Calculated properties

| Compound | Symmetry | Functional | Remark | Heat of formation [eV atom⁻¹] |
|---|---|---|---|---|
| In5PN2Sb2 | C2/m | PET-OMat-S (machine-learned potential) | - | 0.3 |
| Cd3SnS4 | I-42m | PBEsol | - | -0.5 |
| YInGaAlSb4 | Pm | PET-OMAD-S (machine-learned potential) | - | -0.2 |
| ZnZr2N | Cmcm | vdW-DF3-opt1 | - | -1.2 |
| GaCu3Ti2 | R-3m | PBEsol | - | -0.2 |
| sodium hexafluorohafnate | P-62m | PBEsol | - | -3.4 |
| Pb4CaS5 | I4/m | r2SCAN | - | -1.0 |
| ReW2S5Te | Cm | r²SCAN-L | doubtful: it includes the strain energy of another functional's geometry | -0.6 |
| La2Sr3O5Te | P4/mmm | PBEsol | - | -2.7 |
| Ga3Sb3Te4Se2 | P-1 | LDA | doubtful: it includes the strain energy of another functional's geometry | -0.2 |
| Zn3MgTe4 | P-4m2 | SevenNet-l3i5 (machine-learned potential) | - | -0.6 |
| Zr2Ta4C3 | P31m | LDA | doubtful: it includes the strain energy of another functional's geometry | -0.6 |
| CaSr3Zn2 | P4mm | LDA | - | -0.1 |
| InRbS2 | I-4m2 | r2SCAN | - | -1.1 |
| SnAgBa | P-6m2 | HSE06 | doubtful: it includes the strain energy of another functional's geometry | -0.5 |
| ScY3Ge4 | Cm | SevenNet-0 (machine-learned potential) | - | -0.9 |